monoclinic hafnium(IV) oxide [No. 14], Ca-H pair (Ca_Hf–H_i), charge -1, C1 symmetry, local vibrational mode: the 3rd highest of 3, a bend or wag of H across its bond to O / PBEsol at r2SCAN's lattice (remark: may lie within the host's longitudinal optical band) / harmonic frequency ω: 883 cm-1
F on O's site in amorphous InGaZnO4, at an O site originally bonded to Ga at 1.82 Å, In at 2.10 Å, In at 2.11 Å / DD-PBE0 (remark: a learned potential made the glass; not checked against measurements; one site in one model) / reaction energy for filling the oxygen vacancy with ½F2 (charge state 0 → +1, Fermi level at the CBM, negative if favorable): -4.35 eV / reaction energy for filling the oxygen vacancy with ½F2 (charge state +2 → +1, Fermi level at the CBM, negative if favorable): -5.42 eV
gas-phase reaction Ru(tmm)(CO)2 + Si(NH2)(OSiH3)3 → RuH(NHSi(OSiH3)3)(tmm)(CO)2, second reactant: a molecular model of an amino group on oxide; surface modeled: silicon oxynitride; tmm: trimethylenemethane / transition-state theory with Eckart tunneling on ωB97M-V//ωB97X-D3(BJ) (remark: not checked against measurements; in ωB97M-V at 300 °C it's limited by the product's own Gibbs energy, so only an upper bound; the pair has a much lower bound form, so the molecule may stay on the site instead; a species has a lower, rearranged form; needs a change of spin, so may be far slower; a species is a high-lying triplet, not what would really form) / log10(k_∞/cm³ molecule⁻¹ s⁻¹) at 100 °C on the singlet surface: -36.3 / log10(k_∞/cm³ molecule⁻¹ s⁻¹) at 200 °C on the singlet surface: -32.0 / log10(k_∞/cm³ molecule⁻¹ s⁻¹) at 300 °C on the singlet surface: -29.1 / log10(k_∞/cm³ molecule⁻¹ s⁻¹) at 400 °C on the singlet surface: -27.0
conversion of adsorbed CH3CH2OH and adsorbed fluorine into adsorbed CH3CH2O and adsorbed HF on Ru(0001) / rev-vdW-DF2 (remark: not checked against measurements) / reaction energy E_rxn, non-interacting separate adsorbates: 0.04 eV
gaseous C4H9F3Si (SMILES C[Si](C)(C)C(F)(F)F), from the crystal with space group P21/m, 2 formula units per primitive cell / rev-vdW-DF2 / molecular dipole moment: 3.29 D / lowest harmonic vibrational wavenumber: 40 cm-1 / mean bond length ⟨d(Si–C)⟩: 1.889 angstrom
gas-phase reaction SiCl3(CH2CH2CH3) + cyclo[NHSiH2NHSiH2] → SiCl2(CH2CH2CH3)(cyclo[NSiH2NHSiH2]) + HCl, second reactant: a molecular model of a silazane ring of two Si; surface modeled: silicon nitride / ωB97X-D3(BJ) (remark: a structure keeps a stray imaginary mode) / H–N interatomic distance for the bond undergoing reaction in the second reactant: 1.00 angstrom / H-N Mayer BO (reacting bond, reactant 2): 0.96
F-terminated Si(100)-(2×1) (one F per dimer atom), surface Si atom (bonded to F and 2 Si, and to C of the adsorbate; 1.4 Å below the adsorbate-free surface's top heavy atom) beside reacted acetic acid (inserted into a surface Si-Si bond), coverage 0.85 per nm² / r2SCAN on r2SCAN+rVV10 geometries (remark: other products may be lower) / Bader charge on Si in the ground state: 1.44 e / atoms-in-molecules (AIM) charge on Si with the core vacancy present and its charge counted: 0.40 e
hydrogen-passivated silicon (001) 2×1 surface with one buried P atom just under the reaction site, reaction SiH2(g) + H* → SiH3* (insertion in a surface bond) at a surface Si atom, 2.36 nm² cell / r2SCAN+rVV10 (remark: a structure isn't fully relaxed) / ΔZPE of reaction (separated reactants → product): 0.15 eV
Mo(110)-(2×1) with 0.5 ML of O in threefold hollow sites, N atom (bonded to 3 H, and to Mo of the surface) of intact adsorbed NH3, coverage 0.89 per nm² / RPBE ΔSCF on r2SCAN+rVV10 geometries / N 1s BE (vs. E_F, one-point calibration to experiment): 400.29 eV
product complex of the gas-phase ligand exchange Ir(acac)(CO)2 + SiH2I2 → IrI(CO)2 + SiH2IOC(CH3)(CHC(CH3)(O)), singlet; acac: acetylacetonate / PBE0-D3(BJ)//ωB97X-D3(BJ) (remark: not checked against measurements) / relative enthalpy ΔH at 298 K (isolated reactants taken as zero): -89.0 kJ mol⁻¹
decomposition of surface-bound SiH2OC(CH3)(CHC(CH3)(O)) to adsorbed acetylacetonate and adsorbed SiH2 on copper (111), acac: acetylacetonate / rev-vdW-DF2 (remark: not checked against measurements) / reaction energy E_rxn, non-interacting separate adsorbates: 0.68 eV
clean (110) facet of W, reaction MoO2Cl2 → MoO2Cl* + Cl* at a full inhibitor layer of 3-hexyne (bound by hexyne → C6H9* + ½ H2; 3.4 per nm²), less one molecule per cell,, 1.48 nm² cell, gas at 10 Pa / transition-state theory on optB88-vdW//r2SCAN+rVV10 (remark: not checked against measurements; an unconfirmed saddle; the product can fall back, so it assumes a further step that takes 1 s; with estimated vibrations) / log10 of net reaction events per site per second at 250 °C, disregarding competing reactions: 2.2 / log10 of net reaction events per site per second at 400 °C, disregarding competing reactions: 1.7 / log10 of net reaction events per site per second at 550 °C, disregarding competing reactions: 1.4
wurtzite beryllium monoxide, Be-site Zn, neutral, 1e20 defects/cm³, averaged over directions / r2SCAN + T-matrix and Boltzmann transport (remark: this method missed its lab check) / phonon thermal conductivity k_ph at 300 K for a Casimir length of 20 nm: 44.7 W/(m K) / phonon thermal conductivity k_ph at 300 K for a Casimir length of 100 nm: 95.4 W/(m K) / phonon thermal conductivity k_ph at 300 K for a Casimir length of 1000 nm: 142 W/(m K)
process e⁻ + Co(OH)2 → Co(OH) + OH⁻ (dissociative attachment, gas phase) / ωB97M-V//ωB97X-D3(BJ) (remark: not checked against measurements; spin-contaminated) / 0 K thermochemical limit for the reaction: 2.55 eV
a-SiO2 (4.1 Si-CH3/nm²), etch step (*O)3Si(CH3) + HF(g) + HF(g) → (*O)2SiF(CH3) + *OH + HF(g) (HF breaking the Si-O back bond, with a second HF as the proton's relay), at the Si that starts bonded to O at 1.61, O at 1.64, O at 1.66 and C at 1.84 Å, whose 1.66 Å bond breaks, 1.45 nm² cell / transition-state theory on rev-vdW-DF2//r2SCAN+rVV10 (remark: r2SCAN+rVV10 missed its lab check on barriers; may include the release of crowding strain; one patch of a glass that a learned potential made; one site of one small amorphous model) / log₁₀ of the surface reaction rate constant k (s⁻¹) from the adsorbed state at 25 °C: -4.6 / log₁₀ of the surface reaction rate constant k (s⁻¹) from the adsorbed state at 250 °C: 2.0 / log₁₀ of the surface reaction rate constant k (s⁻¹) from the adsorbed state at 600 °C: 5.4
YB2C2 [P4/mbm], r2SCAN structure / r2SCAN + Boltzmann transport with a constant mean free path (remark: this method missed its lab check) / 295 K Hall concentration (unsigned, from the mean Hall coefficient): 2.38 ×10²² cm⁻³ / Hall mobility per nm of mean free path at 295 K: 1.77 cm²/Vs
an isolated pair of neutral In and Re atoms, lowest electronic state found, relative to the separate atoms / scalar-relativistic Hartree-Fock (remark: not checked against measurements) / energy relative to the separated atoms at R = 0.9 Å: 448.8 eV / energy relative to the separated atoms at R = 1 Å: 283.3 eV
reaction iPr-dad* → CH3CH(CH3)NCHCHNC(CH3)CH3* + H* on Al/Co-terminated CoAl(110), iPr-dad: 1,4-diisopropyl-1,4-diazabutadiene / harmonic transition-state theory on optB88-vdW//rev-vdW-DF2 (remark: the same calculation in rev-vdW-DF2 missed its lab check on barriers) / log10 of the forward rate coefficient in s⁻¹ at 200 °C: 5.9 / log10 of the forward rate coefficient in s⁻¹ at 300 °C: 7.0 / log10 of the forward rate coefficient in s⁻¹ at 400 °C: 7.9 / base-10 logarithm of the per-site reverse rate constant in s⁻¹ at 300 °C and unit coverages: 5.7 / log10 of the reaction probability per incident gas molecule at 300 °C: 0.0
reaction Ir(EtCp)* → Ir* + (EtCp)* on Si-terminated IrSi(011) (axes b < a < c) / optB88-vdW//rev-vdW-DF2 (remark: this method puts whole depositions too far uphill) / reaction energy E_rxn, non-interacting separate adsorbates: 1.20 eV
adsorbed Ta(CH3O)3 on Al-terminated Al3Ta(110) / optB88-vdW//rev-vdW-DF2 (remark: the same calculation in rev-vdW-DF2 missed its lab check) / formation energy relative to Ta(s), CH4(g), H2O(g) and H2(g): -0.71 eV
Ge(001)-(2×1):Cl, reaction H2(g) + Cl* → H* + HCl(g) (exchange with a surface group; the two bonds swap partners) at a surface Sn atom next to Ge, 2.56 nm² cell / RPBE//r2SCAN+rVV10 (remark: not checked against measurements) / forward reaction barrier from the adsorbed state: 1.68 eV / transition-state energy relative to the separated reactants: 1.72 eV / reverse barrier from the adsorbed products: 1.07 eV / E_a,overall incl. desorption (largest energy increase from any state to a later one): 1.72 eV
amorphous HfO2 on single-layer WS2, model's only S atom bonded to three W and one Hf in the monolayer WS2 in a stack / PBEsol on HSE06+D3(BJ) geometries (remark: atoms' shifts narrowly missed their lab check; one small model of the interface) / initial-state S 2p binding-energy shift (relative to the mean line inside the monolayer WS2): 0.34 eV
gaseous SiF2(OtBu), name: (tert-butoxo)difluorosilicon / ωB97M-V without VV10//ωB97X-D3(BJ) / molecular dipole moment: 3.08 D
WC [P-6m2], free-standing 0.99 nm thick (0001) film, 7 atomic layers, both faces W-terminated, 300 K, current along [11-20] / PBEsol on rescaled r2SCAN geometries (remark: not checked against measurements) / ballistic electrical conductance per unit width with a rigid -0.2 eV shift of the Fermi level: 7.27 G₀/nm / ballistic electrical conductance per unit width with a rigid -0.1 eV shift of the Fermi level: 7.04 G₀/nm / ballistic electrical conductance per unit width with a rigid +0.1 eV shift of the Fermi level: 6.15 G₀/nm / ballistic electrical conductance per unit width with a rigid +0.2 eV shift of the Fermi level: 5.86 G₀/nm
Al,Si-codoped polar orthorhombic (Pca2_1) HfO2 with Al on 12.5% and Si on 6.25% of the cation sites and compensating vacancies on 3.12% of the O sites, stress-free, one quasi-random Hf26Al4Si2O62 cell / DFT-LDA (remark: not checked against measurements) / lattice constant a: 5.174 angstrom / b-axis lattice parameter: 4.940 angstrom / c-axis lattice parameter: 4.964 angstrom
free pair of neutral oxygen and hafnium atoms, lowest electronic state found, relative to the separate atoms / scalar-relativistic MP2 (remark: not checked against measurements; lacks spin-orbit coupling, which matters here) / energy relative to the separated atoms at R = 1.4 Å: -4.822 eV / energy relative to the separated atoms at R = 1.5 Å: -7.591 eV
bare AlN(10-10) slab, etch step SOCl2(g) → Cl (on 1 Al) + SOCl (on 1 Al and 1 N) (SOCl2 breaking its S-Cl bond), 0.93 nm² cell / r2SCAN+rVV10 (remark: not checked against measurements) / reaction energy ΔE_r (product relative to isolated reactants): -4.97 eV
the gas-phase reaction Al(C2H5)2(dmap) → Al(CH3N(CH2)CH2CH(CH3)O)(C2H5) + C2H6, dmap: 1-dimethylamino-2-propoxide / transition-state theory on ωB97M-V//PBE0-D3(BJ) with Lindemann falloff (remark: this method missed its lab check on main-group rates) / log10 of the first-order rate constant in s⁻¹ at 300 °C under 100 Pa of N2: -8.1
splitting of a free RhBr3 molecule into neutral RhBr2 and Br fragments / CCSD(T)//ωB97X-D3(BJ) (remark: not checked against measurements; a ground state's spin is unsure) / BDE at 0 K: 1.85 eV
gaseous O2, name: oxygen / ωB97M-V without VV10//ωB97X-D3(BJ) / molecular dipole moment: 0.00 D
C (carbon) [No. 227], substitutional Zn atom, charge -2, no free-carrier scattering, 1e20 defects/cm³ / PBEsol (partly with r2SCAN force constants) + T-matrix and Boltzmann transport (remark: the same calculation in r2SCAN missed its lab check on dopants that give free carriers; from a small supercell, whose images affect the defect strongly) / mean inverse phonon lifetime at 4 THz from defect-induced force-constant changes alone: 0.15 ns⁻¹ / mean inverse phonon lifetime at 6 THz from defect-induced force-constant changes alone: 0.80 ns⁻¹ / mean inverse phonon lifetime at 8 THz from defect-induced force-constant changes alone: 2.9 ns⁻¹ / mean inverse phonon lifetime at 12 THz from defect-induced force-constant changes alone: 30 ns⁻¹ / mean inverse phonon lifetime at 16 THz from defect-induced force-constant changes alone: 180 ns⁻¹ / mean inverse phonon lifetime at 24 THz from defect-induced force-constant changes alone: 86 ns⁻¹
β-Si3N4 [P63/m], P on Si's site next to interstitial O, in its lowest form at each charge / DD-r2SCAN (remark: not checked against measurements) / (0/-1) charge transition level above the VBM: 2.25 eV / pressure coefficient of the (0/-1) transition level relative to the valence band maximum: 0 meV/GPa / ∂(E_CBM − ε(0/-1))/∂P: 15 meV/GPa